Simulation summary

Formula & System & Theory & Remark & Core-level Ta 4f7/2 binding energy (from the Fermi level, calibrated to one measured line) [eV] \\
\hline
clean, distorted cubic TaN(100) surface & surface Ta atom (bonded to 5 N, and to N of the adsorbate; 0.5 Å below the adsorbate-free surface's top heavy atom) beside intact adsorbed pyridine, surface coverage 0.65 nm⁻² & PBEsol ΔSCF on r2SCAN+rVV10 geometries & its lab check passed, but had no case like this; the thin slab distorts; the surface is metastable, as it has a lower form; the slab is probably too thin, so it may be 0.4 eV off; its calibration, in a metal, may not carry over & 23.82 \\